First-principles data

Q: What does B3LYP-D4/C-PCM with no outer waters give for aqueous [Cu(C2H3N3)2(H2O)3]²⁺ (square pyramidal, doublet, ligand bound by 2 ring N, protonated at ring N ×2; ligand, in any protonation state: 1,2,4-triazole)?
A: The highest harmonic wavenumber is 3836 cm-1.

Q: What does B3LYP-D4/C-PCM with no outer waters give for [Bi(C6H4O2)(H2O)3]+ in aqueous media (roughly square pyramidal, singlet, ligand bound by 2 phenolic O; ligand, in any protonation state: catecholate)?
A: The highest harmonic wavenumber is 3820 cm-1.

Q: What does B3LYP-D4/C-PCM with no outer waters give for aqueous [Co(N2H4)(H2O)5]²⁺ (octahedral, quartet, ligand bound by 1 amine N; ligand, in any protonation state: hydrazine)?
A: The highest harmonic wavenumber is 3827 cm-1.

Task: estimate the B3LYP-D4/C-PCM with no outer waters result for aqueous-phase [Hg(NH3)(H2O)5]2+ (distorted octahedral, singlet).
Answer: highest harmonic wavenumber 3835 cm-1

Q: What does B3LYP-D4/C-PCM with no outer waters give for aqueous [Pd(NO3)(OH)(H2O)2] (square planar, singlet, ligand bound by 1 O; ligand, in any protonation state: nitrate)?
A: The highest harmonic wavenumber is 3780 cm-1.

Task: estimate the B3LYP-D4/C-PCM with no outer waters result for the H2S2O3 molecule in water (singlet, protonated at S and sulfuryl O; ligand, in any protonation state: thiosulfate).
Answer: highest harmonic wavenumber 3645 cm-1

Task: estimate the B3LYP-D4/C-PCM with no outer waters result for aqueous [BaCl(OH)(H2O)7] (distorted tricapped trigonal prismatic, singlet).
Answer: highest harmonic wavenumber 3845 cm-1

Task: estimate the B3LYP-D4/C-PCM with no outer waters result for aqueous [Ni(C4H5O6)(H2O)4]⁺ (octahedral, triplet, ligand bound by 1 alcohol OH and 1 carboxyl O, protonated at alcohol O, carboxyl O and coordinated alcohol O; ligand, in any protonation state: L-tartrate).
Answer: highest harmonic wavenumber 3824 cm-1

Task: estimate the B3LYP-D4/C-PCM with no outer waters result for [Ni(NH2O)(H2O)5]+ in aqueous media (octahedral, triplet, ligand bound by 1 amine N; ligand, in any protonation state: hydroxylamine).
Answer: highest harmonic wavenumber 3826 cm-1

Task: estimate the B3LYP-D4/C-PCM with no outer waters result for [Ga(C2H4NO2)2(H2O)2]+ in aqueous media (octahedral, singlet, ligand bound by 2 amine N and 2 carboxyl O; ligand, in any protonation state: glycinate).
Answer: highest harmonic wavenumber 3796 cm-1

Task: estimate the B3LYP-D4/C-PCM with no outer waters result for [Ir(OH)5(H2O)]⁻ dissolved in water (octahedral, doublet).
Answer: highest harmonic wavenumber 3782 cm-1

Q: What does B3LYP-D4/C-PCM with no outer waters give for aqueous [HfCl(OH)5]²⁻ (octahedral, singlet)?
A: The highest harmonic wavenumber is 3841 cm-1.

Q: What does B3LYP-D4/C-PCM with no outer waters give for aqueous [Zn(C2H7NO)2(H2O)2]²⁺ (octahedral, singlet, ligand bound by 2 alcohol OH and 2 amine N, protonated at coordinated alcohol O ×2; ligand, in any protonation state: ethanolamine)?
A: The highest harmonic wavenumber is 3827 cm-1.

Q: What does B3LYP-D4/C-PCM with no outer waters give for C2H5O2⁻ in water (singlet, protonated at alcohol O; ligand, in any protonation state: ethylene glycol)?
A: The highest harmonic wavenumber is 3540 cm-1.

Task: estimate the B3LYP-D4/C-PCM with no outer waters result for [CdCl(H2O)5]+ in aqueous media (octahedral, singlet).
Answer: highest harmonic wavenumber 3829 cm-1

Q: What does B3LYP-D4/C-PCM with no outer waters give for the aqueous species MoO(OH)5²⁻ (distorted octahedral, doublet)?
A: The highest harmonic wavenumber is 3816 cm-1.